First-principles data

Calculations on the initial uptake of tricarbonyl(1,3-cyclohexadiene)ruthenium after the inhibitor trimethoxy(propyl)silane (100 Pa; a layer with a one-molecule gap in each cell wherever it stays) on bare Ru(0001) vs. a-SiO2 (4.1 OH/nm²) (precursor pressure at the surface 10 Pa) with transition-state theory on r2SCAN+rVV10 (no better than guessing on published processes) (remark: this method missed its lab check on sticking probabilities; first steps on ideal surfaces, not a film's selectivity; one patch of a glass that a learned potential made; the limits are for a further step that takes 1 s or no time; the slab has a lower form; this approach missed its lab check on selectivity; uptake on Ru(0001) may be too high; uptake on SiO2 may be too low) yield a lower limit of log_10[R_uptake(Ru(0001))/R_uptake(SiO2)] at 150 °C of 4.6, a lower limit of log_10[R_uptake(Ru(0001))/R_uptake(SiO2)] at 250 °C of 4.8, a lower limit of log_10[R_uptake(Ru(0001))/R_uptake(SiO2)] at 350 °C of 4.9, a maximum log10 ratio of uptake rates, Ru(0001) over SiO2, at 150 °C (upper bound) of 12.4, a maximum log10 ratio of uptake rates, Ru(0001) over SiO2, at 250 °C (upper bound) of 13.5 and a maximum log10 ratio of uptake rates, Ru(0001) over SiO2, at 350 °C (upper bound) of 12.0.